DFT results

Crystal & Symmetry & Case & Functional & Remark & Computed E$_{gap}$ [eV] & lab value \\
\hline
ordered Ga$_{0.2}$Al$_{0.8}$N & Imm2, No. 44 & +1% uniaxial strain parallel to [100] & HSE & - & 4.45 & - \\
ordered Al$_{0.25}$In$_{0.25}$Ga$_{0.5}$As$_{0.75}$Sb$_{0.25}$ & Amm2, No. 38 & (001) biaxial strain, ε = +4.5% & r²SCAN & - & 0.15 & - \\
VSbO$_{5}$ & P4/nmm, No. 129 & - & PBEsol+U+D3(BJ)-ATM & doubtful: it relaxed to a cell whose proportions differ from the given one's by over 8% & 1.41 & - \\
MgSe & P42/mnm & - & HSE & - & 3.63 & MgSe (zinc blende, F-43m): band gap = 4.05 eV (300 K) \\
SrCaSn2O6 & Imm2 & - & HSE & - & 3.78 & - \\
K5H4Cl & Immm & - & HLE17 & - & 5.16 & - \\
ordered MgSn$_{0.5}$Ge$_{0.5}$N$_{2}$ & Pmn2$_{1}$, No. 31 & - & LDA & - & 1.56 & - \\
Rh$_{2}$In$_{2}$Sn & P$\bar{3}$m1, No. 164 & (0001) biaxial strain, ε = -3% & HSE & - & 0.00 & - \\
ordered In$_{0.75}$Ga$_{0.25}$S & Cmcm, No. 63 & - & HSE & - & 1.47 & - \\
ordered Hg$_{0.6}$Zn$_{0.4}$Se & R3m, No. 160 & - & r2SCAN-L & - & 0.00 & - \\
Pb$_{2}$SnS$_{2}$Se & P3m1, No. 156 & - & PBEsol+SOC & doubtful: the gap is so narrow that the bands may be crossed or inverted & 0.09 & - \\
ordered Ga$_{2}$BiAs$_{0.5}$Sb$_{0.5}$ & P3m1, No. 156 & - & HSE12 & - & 0.00 & - \\